Within LDA, hexagonal MgSnSSe (P63mc, #186) is found to have a calculated bandgap energy of 1.08 eV.
Within BEEF-vdW, tetragonal Sb2AlP2As (I4/mmm, #139) is found to have a calculated bandgap energy of 0.00 eV.
tetragonal VO (I-4m2, #119) was studied in HSE06, where its calculated bandgap energy equals 0.00 eV.
Within HSE06, CsLaCdS3 (Cmcm) is found to have a calculated bandgap energy of 3.66 eV.
Within r2SCAN, wolframite-type MnMoO4 (P2/c) (-2.25% biaxial strain in the (001) plane, other dimensions held) is found to have a calculated bandgap energy of 0.34 eV.
Within HSE06, monoclinic Lu4AlSiNO8 (P21/c, #14) is found to have a calculated bandgap energy of 5.07 eV.
Ta2Cr (I4/mmm) (-0.5% uniaxial strain along [110]) was studied in PBEsol, where its calculated bandgap energy equals 0.00 eV.
C1b MnPtSn was studied in HSE03, where its calculated bandgap energy equals 0.00 eV.
orthorhombic Au2HgSiS2Se2 (Fmm2, #42) was studied in revM11, where its calculated bandgap energy equals 4.84 eV.
Within HSE06, monoclinic AgSn2InTe4 (P2/m, #10) is found to have a calculated bandgap energy of 0.00 eV.
MgAu5 (P-62m) was studied in HSE12, where its calculated bandgap energy equals 0.00 eV.
orthorhombic Ir2Rh4Al3Cd3 (Pmmm, #47) was studied in PBEsol, where its calculated bandgap energy equals 0.00 eV.
tetragonal La8As4Sb3P (I4/mmm, #139) ([001] axis strained uniaxially by +4.5%) was studied in HSE06, where its calculated bandgap energy equals 0.00 eV.
monoclinic La4SeS3O4 (Cm, #8) was studied in LAK, where its calculated bandgap energy equals 1.84 eV.
Within LDA, hexagonal Hf2RuAl3 (P63/mmc, #194) ([11-20] axis strained uniaxially by +2.4%) is found to have a calculated bandgap energy of 0.00 eV.
Within GW (G0W0@r2SCAN), orthorhombic YAuOS (Cmme, #67) ((001) in-plane biaxial strain of +1%) is found to have a calculated bandgap energy of 0.97 eV.